Q: What does MS1 give for Se substituting for O (3-fold site) in RbH3O2 [Cc] (1 in 12) (remark: doubtful: it includes the strain energy of another functional's geometry)?
A: The substitution energy E_sub is 2.07 eV.

Task: estimate the PET-OMat-S+D3(BJ) (machine-learned potential) result for yttrium incorporated on the lanthanum sublattice in monoclinic NbLaO4 (1 out of 4).
Answer: substitution energy E_sub 0.00 eV

Task: estimate the HSE06 result for Ge substituting for Al (13-fold site) in Rh2CuAl8 [C2/m] (1 in 24) (remark: doubtful: it includes the strain energy of another functional's geometry).
Answer: substitution energy E_sub 0.43 eV

Q: What does HSE06 give for cadmium incorporated on the palladium sublattice in cubic InPd3 [#221] (1 out of 24)?
A: The substitution energy E_sub is -0.68 eV.

Task: estimate the LDA result for Cu substituting for Ag (next to 5 Ag, 4 Au and 3 In) in Au2Ag3In2 [C2/m] (1 in 12) (remark: doubtful: it includes the strain energy of another functional's geometry).
Answer: substitution energy E_sub 0.35 eV

Q: What does PBEsol give for zirconium incorporated on the cobalt sublattice in Heusler FeCo2Si (1 out of 16)?
A: The substitution energy E_sub is 1.39 eV.

Q: What does PBEsol give for antimony incorporated on the silicon sublattice (4-fold site) in orthorhombic AlNi4Ca2Si3 [#21] (1 out of 9)?
A: The substitution energy E_sub is 0.33 eV.

Task: estimate the MACE-MPA-0 (machine-learned potential) result for nickel incorporated on the chromium sublattice in A15 RhCr3 [#223] (1 out of 24).
Answer: substitution energy E_sub -0.24 eV

Q: What does LDA give for indium incorporated on the tantalum sublattice (site 1 of 2) in 4Hb-TaSe2 [#194] (1 out of 16) (remark: doubtful: it includes the strain energy of another functional's geometry)?
A: The substitution energy E_sub is 2.51 eV.

Task: estimate the HSE06 result for bismuth incorporated on the mercury sublattice (site 1 of 2) in tetragonal Hg3BeS4 [#121] (1 out of 24) (remark: doubtful: it includes the strain energy of another functional's geometry).
Answer: substitution energy E_sub 1.46 eV

Task: estimate the r2SCAN result for chromium incorporated on the aluminum sublattice in wurtzite AlN [#186] (1 out of 36).
Answer: substitution energy E_sub 3.51 eV

Task: estimate the PBEsol result for lead incorporated on the lutetium sublattice in fergusonite NbLuO4 (1 out of 4).
Answer: substitution energy E_sub 7.67 eV

Q: What does HSE06 give for hafnium incorporated on the zirconium sublattice (next to 6 Au and 4 Pt) in tetragonal Au3PtZr2 [#99] (1 out of 8) (remark: doubtful: it includes the strain energy of another functional's geometry)?
A: The substitution energy E_sub is 0.00 eV.

Q: What does r2SCAN give for Si substituting for Al in La4AgZn2Al [R-3m] (1 in 4)?
A: The substitution energy E_sub is -0.51 eV.

Task: estimate the AM05 result for Ti substituting for Ru in RuB2 [Pmmn] (1 in 8) (remark: doubtful: it includes the strain energy of another functional's geometry).
Answer: substitution energy E_sub -0.82 eV

Q: What does r2SCAN+rVV10 give for Rh substituting for Co (6-fold site) in Co2Al5 [P63/mmc] (1 in 8)?
A: The substitution energy E_sub is -0.89 eV.

Q: What does HSE06 give for tin incorporated on the zirconium sublattice (8-fold site) in hexagonal Zr5Ge3 [#193] (1 out of 20)?
A: The substitution energy E_sub is 2.37 eV.

Q: What does PET-OMat-S (machine-learned potential) give for Ca substituting for Mg in MgZn3Ga2 [Immm] (1 in 6)?
A: The substitution energy E_sub is -1.00 eV.

Q: What does HSE06 give for Pb substituting for Ge in ZnGeO3 [Pnma] (1 in 8)?
A: The substitution energy E_sub is 3.68 eV.

Task: estimate the PBEsol result for Cl substituting for S (site 3 of 3) in Y3NiAlS7 [P63] (1 in 14).
Answer: substitution energy E_sub -0.62 eV

Q: What does r2SCAN give for phosphorus incorporated on the selenium sublattice in tetragonal In5CuS4Se4 [#111] (1 out of 8)?
A: The substitution energy E_sub is 1.63 eV.

Q: What does r2SCAN+D3(BJ) give for aluminum incorporated on the germanium sublattice in tetragonal ZnPdYGe2 [#119] (1 out of 10)?
A: The substitution energy E_sub is -0.15 eV.

Task: estimate the r2SCAN result for Al substituting for Ga (4-fold site) in Ba2Au4ZnGa3 [C222] (1 in 9).
Answer: substitution energy E_sub -0.02 eV

Q: What does PET-OMat-S (machine-learned potential) give for palladium incorporated on the iridium sublattice (next to 3 Co and 9 Ir) in monoclinic CoIr3 [#12] (1 out of 27)?
A: The substitution energy E_sub is 0.36 eV.